Formula	System	Method	Remark	Ea for diffusion [eV]
one chlorine atom introduced into the amorphous Ta4N5 structure	in one cell, at the highest saddle of the easiest endless path, with nearby atoms Ta 2.47, N 2.53, N 2.55, Ta 2.55, N 2.58, Ta 2.60, Ta 2.78, N 2.81, Ta 2.81, Ta 2.96 Å away, without zero-point energy	r2SCAN meta-GGA	not checked against measurements; a most stable site has a host atom moved to another place, and a lower one may have been missed; an unconverged hop may be higher; for H in metallic glasses such barriers are mostly above the measured ones; a learned potential made the glass	3.43
an extra F atom in amorphous Ti37Al27C36	mean over cells, without zero-point energy	r2SCAN meta-GGA	not checked against measurements; a cell of the glass isn't fully settled; the glass itself settled at a site, which makes this unsure; a site's energy may be too low, if the glass itself settled; a most stable site has a host atom moved to another place, and a lower one may have been missed; for H in metallic glasses such barriers are mostly above the measured ones; a learned potential made the glass	1.61
one nitrogen atom introduced into the amorphous W2N structure	mean over cells, without zero-point energy	r2SCAN meta-GGA	not checked against measurements; the glass itself settled at a site, which makes this unsure; the glass itself settled at a saddle, which makes this unsure; leaves out a cell with no converged saddle; exchange with the host's own atoms wasn't searched, and may be easier; for H in metallic glasses such barriers are mostly above the measured ones; a learned potential made the glass	2.60
an extra Cl atom in amorphous Ta36Si14N50	mean over cells, without zero-point energy	r2SCAN meta-GGA	not checked against measurements; a most stable site has a host atom moved to another place, and a lower one may have been missed; the glass itself settled at a site, which makes this unsure; leaves out a cell with no converged saddle; for H in metallic glasses such barriers are mostly above the measured ones; a learned potential made the glass	4.37
one fluorine atom introduced into the amorphous TiN structure	in one cell, at the highest saddle of the easiest endless path, with nearby atoms Ti 1.94, Ti 2.05, N 2.16, Ti 2.25 Å away, without zero-point energy	RPBE on rescaled r²SCAN geometries	not checked against measurements; a cell of the glass isn't fully settled; a most stable site has a host atom moved to another place, and a lower one may have been missed; for H in metallic glasses such barriers are mostly above the measured ones; a learned potential made the glass	3.47